gas-phase dissociative electron attachment e⁻ + PdCp(NH2) → Pd(NH2) + Cp⁻
functional: B2GP-PLYP-D3(BJ)//ωB97X-D3(BJ)
remark: not checked against measurements
thermochemical threshold energy at 0 K: 0.77 eV

H⁺ + Cu + 2e⁻ channel in the electron ionization of gas-phase CuH
functional: r²SCAN-D4//ωB97X-D3(BJ)
remark: not checked against measurements
thermochemical threshold energy at 0 K: 16.40 eV